Simulation summary

compound, space group, theory, nearest-neighbour Ni–Ni distance [angstrom], nearest-neighbour Ni–Cu distance [angstrom]
Ni8Cu, I4/mmm, DFT (r2SCAN), 2.43, 2.48